Calculated properties

Formula & Symmetry & System & Theory & Remark & Result \\
\hline
LiRuGa$_{2}$ & - & (110) film, thickness ≈ 11 Å, In substituted for the outermost Ga & PBEsol & - & DOS within ~0.2 eV of E$_{F}$ 0.523 states/eV per atom \\
CuNi$_{2}$I$_{6}$ & C2/m & - & WC & not the ground state & net magnetic moment μ 0.39 μB per atom \\